The (Si(C)–Sc(Si)) defect complex in 4H-silicon carbide [#186] (4H polytype, charge 0, spin 1/2, on the quasi-cubic site of C and the quasi-cubic site of Si, about C3v symmetry, nucleus: Sc with 4 C at 2.07 to 2.28 Å and 4 Si at 2.53 to 2.63 Å, part of the defect, 2.53 Å from the atom with the most spin) was studied in PBEsol on HSE06 geometries (remark: transition-metal guests' couplings missed their lab check), where its a_iso(⁴⁵Sc) equals 17.8 MHz and its anisotropic hyperfine constant b of ⁴⁵Sc (A∥ = a + 2b) equals 23.7 MHz.